compound & space group & method & modulus of rigidity [GPa] & Young's modulus (Y) [GPa] & Poisson's ratio σ & ρ [g cm⁻³] & hydrostatic bulk modulus [GPa] & universal anisotropy index A^U \\
\hline
Cu2IrO5 & C2/c & DFT (r2SCAN) & 58.9 & 157 & 0.33 & 8.02 & 150 & 0.86 \\